Q: What does PBE give for a (100)-oriented Mg3ZnO4 surface (I4/mmm, No. 139) (8.5 Å film)?
A: The electron affinity is 2.52 eV.

Q: What does PBE give for the (010) surface plane of BiSb (bismuth antimonide) (P21/m, No. 11) (4.5 Å film)?
A: The electron affinity is 4.22 eV.

Q: What does HSE06@PBE give for a (11-20)-oriented CsLuS2 surface (P63/mmc, No. 194) (3.9 Å film)?
A: The electron affinity is 1.74 eV.

Q: What does RPBE give for a neutral vacancy on the Hf sublattice in a sheet of Hf2SnS6 (27-atom cell) (remark: doubtful)?
A: The electron affinity is 5.05 eV.

Task: estimate the PBEsol result for the (0001) surface plane of Bi2O3 (bismuth trioxide) (R-3c, No. 167) (4.6 Å film).
Answer: electron affinity 2.75 eV

Q: What does HSE03 give for a (11-20)-oriented InGaSb2 surface (P3m1, No. 156) (9.1 Å film)?
A: The electron affinity is 3.72 eV.

Task: estimate the PBE result for a (0001)-oriented hexagonal gadolinium(III) oxide surface (P-3m1, No. 164) (6.0 Å film).
Answer: electron affinity 2.98 eV
As measured, Gd2O3 (Ia-3) has an electron affinity of 2.5 eV.

Task: estimate the PBE+D3 result for a (100)-oriented PbFCl-type barium hydride chloride surface (8.8 Å film).
Answer: electron affinity 1.28 eV

Q: What does PBE+D3(BJ) give for a (110)-oriented ZB gallium monoarsenide surface (18.3 Å film)?
A: The electron affinity is 4.26 eV.
When it is measured, the electron affinity is 4.07 eV (single crystal, (110) face, photoelectric threshold minus gap).

Task: estimate the PBE+D4 result for the (11-20) surface of HgCd2S2Se (P3m1) (6.3 Å film).
Answer: electron affinity 4.23 eV

Task: estimate the LDA result for a (010)-oriented Cd2Hg3ZnTe6 surface (Cm, No. 8) (20.2 Å film).
Answer: electron affinity 4.55 eV

Q: What does PBE give for the (10-10) surface of 4H-SiC (P63mc) (5.3 Å film, hydrogen-capped)?
A: The electron affinity is 1.85 eV.